Simulation summary

diffusion of Zr atoms along the Σ5 (310) symmetric tilt grain boundary ([001] tilt axis) in bcc Mo / DFT-PBEsol (remark: the same calculation in r2SCAN missed its lab check) / segregation energy, E_seg, with respect to the most stable bulk site in Mo (negative for attraction) -0.45 eV